Task: estimate the PET-OMat-S (machine-learned potential) result for Ag4 Pt1 Ti7 [C2/m].
Answer: atomic volume 16.9 Å^3/atom

Task: estimate the SCAN+rVV10 result for a (100) slab of Hf1 P2 Ti3 [I4mm] (5.4 Å thin film) (remark: doubtful: it includes the strain energy of another functional's geometry).
Answer: surface formation energy 2.28 J m⁻²

Q: What does DFT (r2SCAN) give for Ti substituting for Y (site 1 of 2) in Y6AsN2S2 [C2/m] (1 in 24)?
A: The a is 6.428 Å, the cell length b is 11.19 Å, the length of lattice vector c is 6.540 Å, the mean dopant–neighbour distance over the 5 closest atoms is 2.507 Å and the per-atom volume change ΔV/V0 is -1.144 %.

Q: What does DFT-PBEsol give for Nb1 W4 [C2/m]?
A: The Debye characteristic temperature from elastic data is 374.7 K.